We ran HSE06 (partly with r2SCAN force constants) + Boltzmann transport (3- and 4-phonon and isotope scattering) on 3C-silicon carbide (F-43m) (300 K, relaxation-time approximation) and found that its upper cutoff frequency for 10% of the cumulative phonon thermal conductivity is 1.5 THz, its upper cutoff frequency for 50% of the cumulative phonon thermal conductivity is 5.5 THz and its upper cutoff frequency for 90% of the cumulative phonon thermal conductivity is 11 THz. We ran PBEsol (partly with r2SCAN force constants) + T-matrix and Boltzmann transport on the Ca_Al defect in α-aluminium oxide (charge -1, no free-carrier scattering, 1e20 defects/cm³, 300 K, relaxation-time approximation) (remark: the same calculation in r2SCAN missed its lab check on dopants that give free carriers; the defect's scattering is probably a little low) and found that its upper cutoff frequency for 50% of the cumulative phonon thermal conductivity is 4.1 THz and its phonon mean free path at 50% cumulative thermal conductivity is 50 nm. When the P_i defect in boron nitride (F-43m) (charge +3, no free-carrier scattering, 1e20 defects/cm³, 300 K, relaxation-time approximation) is calculated with HSE06 (partly with r2SCAN force constants) + T-matrix and Boltzmann transport (remark: the same calculation in r2SCAN missed its lab check on dopants that give free carriers; the defect's scattering is probably a little low; from a small supercell, whose images affect the defect strongly), the upper cutoff frequency for 50% of the cumulative phonon thermal conductivity is 4.9 THz and the phonon mean free path at 50% cumulative thermal conductivity is 890 nm. We ran HSE06 (partly with r2SCAN force constants) + T-matrix and Boltzmann transport on the Ti_C defect in cubic diamond (carbon) (neutral, 1e20 defects/cm³, 300 K, relaxation-time approximation) (remark: the same calculation in r2SCAN missed its lab check; from a small supercell, whose images affect the defect strongly) and found that its upper cutoff frequency for 50% of the cumulative phonon thermal conductivity is 4.7 THz and its phonon mean free path at 50% cumulative thermal conductivity is 2300 nm. When the In_Ge defect in zinc-blende Ge0.5Si0.5 (ordered model, charge -1, no free-carrier scattering, 1e20 defects/cm³, 300 K, relaxation-time approximation) is calculated with HSE06 (partly with r2SCAN force constants) + T-matrix and Boltzmann transport (remark: the same calculation in r2SCAN missed its lab check on dopants that give free carriers; the real, disordered material conducts heat much less well), the upper cutoff frequency for 50% of the cumulative phonon thermal conductivity is 1.6 THz and the phonon mean free path at 50% cumulative thermal conductivity is 880 nm. When the Sc_In defect in indium(III) phosphide (neutral, 1e20 defects/cm³, 300 K, relaxation-time approximation) is calculated with r2SCAN + T-matrix and Boltzmann transport (remark: this method missed its lab check), the upper cutoff frequency for 50% of the cumulative phonon thermal conductivity is 1.2 THz and the phonon mean free path at 50% cumulative thermal conductivity is 400 nm. We ran PBEsol (partly with r2SCAN force constants) + T-matrix and Boltzmann transport on Sn on Al's site in wurtzite AlN (P63mc) (charge +1, no free-carrier scattering, 1e20 defects/cm³, 300 K, relaxation-time approximation) (remark: the same calculation in r2SCAN missed its lab check on dopants that give free carriers; the defect's scattering is probably a little low) and found that its upper cutoff frequency for 50% of the cumulative phonon thermal conductivity is 6.3 THz and its phonon mean free path at 50% cumulative thermal conductivity is 62 nm. When the Zn_Ga defect in α-gallia (charge -1, no free-carrier scattering, 1e20 defects/cm³, 300 K, relaxation-time approximation) is calculated with HSE06 (partly with r2SCAN force constants) + T-matrix and Boltzmann transport (remark: the same calculation in r2SCAN missed its lab check on dopants that give free carriers; the defect's scattering is probably a little low), the upper cutoff frequency for 50% of the cumulative phonon thermal conductivity is 2.6 THz and the phonon mean free path at 50% cumulative thermal conductivity is 60 nm. We ran r2SCAN + T-matrix and Boltzmann transport on the Bi_Mg defect in magnesia (charge +1, no free-carrier scattering, 1e20 defects/cm³, 300 K, relaxation-time approximation) (remark: this method missed its lab check on dopants that give free carriers; the defect's scattering is probably a little low) and found that its upper cutoff frequency for 50% of the cumulative phonon thermal conductivity is 6.7 THz and its phonon mean free path at 50% cumulative thermal conductivity is 18 nm. When the N_As defect in gallium(III) arsenide (neutral, 1e20 defects/cm³, 300 K, relaxation-time approximation) is calculated with PBEsol (partly with r2SCAN force constants) + T-matrix and Boltzmann transport (remark: the same calculation in r2SCAN missed its lab check), the upper cutoff frequency for 50% of the cumulative phonon thermal conductivity is 1.4 THz and the phonon mean free path at 50% cumulative thermal conductivity is 260 nm. We ran r2SCAN + T-matrix and Boltzmann transport on the La_In defect in indium gallium zinc oxide (R3m) (ordered model, neutral, 1e20 defects/cm³, 300 K, relaxation-time approximation) (remark: this method missed its lab check; the real, disordered material conducts heat much less well) and found that its upper cutoff frequency for 50% of the cumulative phonon thermal conductivity is 1.7 THz and its phonon mean free path at 50% cumulative thermal conductivity is 210 nm.